Formula, System, Theory, Remark, ΔΔE_ads vs. clean surface (positive = weaker binding) [eV]
adsorbed CH2 on Me-amd-precovered (3.1 nm⁻²) Ru(0001), "1.59 nm² cell, Me-amd: N,N'-dimethylacetamidinate", RPBE//rev-vdW-DF2, the same calculation in rev-vdW-DF2 missed its lab check on clean surfaces; the clean surface's cell may differ in width, 0.32